At the DFT-PBEsol level, Ca3Cd6BiSb2 (C2/m) shows an average Cd-site bond length (12 nearest neighbors) of 3.268 Å.